* monoclinic zirconium dioxide, Be_Zr center, q = -2: r2SCAN Bader effective charge of an individual Zr atom at a distance of 3.3 Å from the defect center 2.66 e, Bader effective charge of an individual Zr atom at a distance of 3.4 Å from the defect center 2.66 e, Bader effective charge of an individual O atom at a distance of 3.4 Å from the defect center -1.36 e, Bader effective charge of an individual Zr atom at a distance of 3.5 Å from the defect center 2.64 e, Bader effective charge of an individual Zr atom at a distance of 3.6 Å from the defect center 2.66 e, Bader effective charge of an individual Zr atom at a distance of 3.8 Å from the defect center 2.66 e